Calculated properties

| Crystal | Space group | Case | Functional | Remark | Result |
|---|---|---|---|---|---|
| Pd4Ag5 | I4/mmm | (001) surface, 6.0 Å film | HSE06 | doubtful: the k-mesh, or the interpolation on it, may be too coarse | work function 4.64 eV |
| Cd<sub>3</sub>Zn<sub>4</sub>O<sub>7</sub> | R3m, no. 160 | neutral missing cadmium atom (site 2 of 3), 42-atom simulation cell | r2SCAN | - | mean radial shift ⟨Δr⟩ of the defect's first neighbours (negative if inward) 0.053 Å; maximum host-atom displacement 0.061 Å |
| PtTe2 | - | Sn substituting for Pt in a sheet, 1 in 12 | HISS | - | computed widest gap in the density of states around E<sub>F</sub> 1.217 eV; computed energy separation between the highest filled and lowest empty states 1.217 eV |
| Bi<sub>2</sub>InSe<sub>4</sub>Cl | C2/m, no. 12 | neutral missing selenium atom (next to 1 Bi and 2 In), 24-atom simulation cell | rev-vdW-DF2 | doubtful | computed widest gap in the density of states around E<sub>F</sub> 0.876 eV; computed energy separation between the highest filled and lowest empty states 0.000 eV |
| D019 Mn<sub>3</sub>Ge | - | rhodium substitutional on germanium, 1/6 substitution | r2SCAN | - | lattice constant a 5.536 Å; unit cell dimension c 4.453 Å; mean dopant–neighbour distance over the 12 closest atoms 2.740 Å; relative change in volume per atom 4.561 % |
| RhNi2Te6 | P-31m | - | SevenNet-0 (machine-learned potential) | - | V/N 24.4 Å^3/atom |
| Au<sub>2</sub>Ag<sub>3</sub>(0001) | R-3m, no. 166 | 11.8 Å thick | HSE06 | doubtful | work function 4.58 eV |
| ZnAl4As4Se | R3m | (11-20) surface, 6.0 Å film | HSE06 | - | surface formation energy 0.77 J m⁻² |
| Mn3Si | Fm-3m | (110) surface, 7.9 Å film | LDA | doubtful: it includes the strain energy of another functional's geometry | surface formation energy 3.16 J m⁻² |
| MgLu2TiO6 | P21/c | (010) surface, 11.1 Å film | r2SCAN+rVV10 | - | CBM depth below vacuum 2.92 eV |
| Sr<sub>4</sub>Ag<sub>4</sub>TeS<sub>3</sub>Br<sub>4</sub> | I4mm, no. 107 | - | BEEF-vdW | - | CBM effective mass 0.25 m_e |
| Pt<sub>8</sub>PdCu<sub>2</sub> | C2/m, no. 12 | - | r2SCAN+rVV10 | - | computed bandgap energy 0.00 eV |
| Rb<sub>5</sub>AuO<sub>2</sub>Te | P4/mmm, no. 123 | - | r2SCAN | - | lattice constant a 5.674 Å; unit cell dimension c 9.517 Å; density ρ 4.249 g/cm^3; mean nearest-neighbour distance 2.662 Å; mean separation ⟨d⟩ between gold and its 2 closest neighbors 2.009 Å |
| sodium metathioborate (NaBS<sub>2</sub>) | R-3c, no. 167 | lead substitutional on sodium, doped with 8.33% lead | r2SCAN | - | lattice constant a 15.09 Å; unit cell dimension c 7.502 Å; mean dopant–neighbour distance over the 6 closest atoms 3.047 Å; relative change in volume per atom 0.694 % |
| Ir<sub>2</sub>Si(111) | Fm-3m, no. 225 | 12.9 Å thick | HSE06 | doubtful: it includes the strain energy of another functional's geometry | surface formation energy 2.24 J m⁻² |
| LaScPt<sub>2</sub>Ge<sub>2</sub> | P-3m1, no. 164 | - | PET-OMAD-S (machine-learned potential) | - | V/N 19.4 Å^3/atom |